{"formula": "MgZnO2", "sg": "P3m1", "xc": "r²SCAN", "energy difference ΔE with respect to the Cm phase [meV/atom]": -0.11}